Computed values

According to DFT (LDA), orthorhombic MgSb2 [No. 38] has a ΔHf of -0.06 eV atom⁻¹.
According to DFT-PBE, trigonal AlGa2InO6 [No. 164] (remark: doubtful: it includes the strain energy of another functional's geometry) has a ΔHf of -1.92 eV atom⁻¹.
At the rev-vdW-DF2 level, monoclinic K2SiO3 (potassium metasilicate) [No. 15] (remark: doubtful: it includes the strain energy of another functional's geometry) shows a ΔHf of -2.26 eV atom⁻¹. Experiment gives K2SiO3 (phase not stated) a formation enthalpy of -365.9 kcal/mol (298 K).
At the MACE-MPA-0+D3(BJ) (machine-learned potential) level, monoclinic HfPtS4 [No. 10] shows a ΔHf of -0.97 eV atom⁻¹.
At the DFT-PBE level, monoclinic B4FeNi3 [No. 8] (remark: doubtful: it includes the strain energy of another functional's geometry) shows a ΔHf of -0.27 eV atom⁻¹.
At the DFT-PBE level, titanium dioxide(B) shows a ΔHf of -3.07 eV atom⁻¹. When TiO2 (phase not stated) is measured, the formation enthalpy is -944.7 kJ/mol (298 K).
At the DFT-PBEsol level, orthorhombic ordered Sn0.75Ge0.25O2 [No. 25] shows a ΔHf of -1.74 eV atom⁻¹.
According to DFT-PBE, Mg3ZnO4 [R-3m] has a ΔHf of -2.44 eV atom⁻¹.
At the PBE+U level, orthorhombic Mn2O7Sn2Sr [No. 63] shows a ΔHf of -2.16 eV atom⁻¹.
According to DFT-PBE, monoclinic GeNiRuSi [No. 11] has a ΔHf of -0.40 eV atom⁻¹.
At the MACE-MPA-0 (machine-learned potential) level, cubic CeOTe [No. 216] shows a ΔHf of -1.37 eV atom⁻¹.
At the revPBE level, 2H-SiC [P63mc] (started as wurtzite) shows a ΔHf of -0.22 eV atom⁻¹. As measured, SiC (β, F-43m) has a formation enthalpy of -65.27 kJ/mol (298.15 K).
According to DFT-PBEsol, trigonal ordered Hg0.5Zn0.5Se [No. 156] has a ΔHf of -0.40 eV atom⁻¹.
According to DFT (LDA), In3P2As [P3m1] has a ΔHf of -0.21 eV atom⁻¹.
According to DFT (LDA), hexagonal MoNbS2Se2 [No. 187] (remark: doubtful: it includes the strain energy of another functional's geometry) has a ΔHf of -0.92 eV atom⁻¹.
According to DFT-PBEsol, defect chalcopyrite CdGa2S4 [I-4] has a ΔHf of -0.71 eV atom⁻¹.
According to vdW-DF-cx, orthorhombic ordered Hf0.25Ti0.75O2 [No. 25] (remark: doubtful: it includes the strain energy of another functional's geometry) has a ΔHf of -3.33 eV atom⁻¹.
At the DFT-PBEsol level, tetragonal Ca3MnO7Re [No. 107] shows a ΔHf of -2.39 eV atom⁻¹.
At the PBE+U level, rhombohedral Cd2FeNi3O8 [No. 166] shows a ΔHf of -1.22 eV atom⁻¹.
At the MACE-MPA-0 (machine-learned potential) level, hexagonal ZrS (zirconium monosulfide) [No. 194] shows a ΔHf of -1.58 eV atom⁻¹.
According to DFT (LDA), trigonal C2Ge2Si3Sn [No. 156] (remark: doubtful: it includes the strain energy of another functional's geometry) has a ΔHf of 0.19 eV atom⁻¹.
At the MS2 level, Mg14HfSn [Amm2] (remark: doubtful: it includes the strain energy of another functional's geometry) shows a ΔHf of 0.00 eV atom⁻¹.
According to DFT-PBE, rhombohedral Mg3PbSe2Te2 [No. 160] has a ΔHf of -0.85 eV atom⁻¹.
According to DFT-PBE, tetragonal BN6Sc4Y [No. 99] (remark: doubtful: it includes the strain energy of another functional's geometry) has a ΔHf of -1.23 eV atom⁻¹.
At the PET-MAD-S 1.6 (machine-learned potential) level, cubic PdPt [No. 227] shows a ΔHf of -0.07 eV atom⁻¹.
At the DFT-r2SCAN level, rhombohedral S2SnZn [No. 160] (remark: doubtful: it includes the strain energy of another functional's geometry) shows a ΔHf of -0.56 eV atom⁻¹.
According to DFT-r2SCAN, orthorhombic CdHgSSe [No. 25] (remark: doubtful: it includes the strain energy of another functional's geometry) has a ΔHf of -0.48 eV atom⁻¹.
According to PET-OMat-S (machine-learned potential), cubic CaAl2S4 (calcium thioaluminate) [No. 227] has a ΔHf of -1.26 eV atom⁻¹.
According to DFT-PBEsol, rhombohedral Ge2PbSi [No. 160] (remark: doubtful: it includes the strain energy of another functional's geometry) has a ΔHf of 0.25 eV atom⁻¹.
At the rev-vdW-DF2 level, ZrMo3Fe3Ge6 [Cmm2] (remark: not the ground state; doubtful: it includes the strain energy of another functional's geometry) shows a ΔHf of -0.19 eV atom⁻¹.
According to PET-OMat-S (machine-learned potential), monoclinic AlAs4GaIn2 [No. 6] has a ΔHf of -0.30 eV atom⁻¹.
At the DFT-PBEsol level, tetragonal HfO6Sr2Ti [No. 83] shows a ΔHf of -3.37 eV atom⁻¹.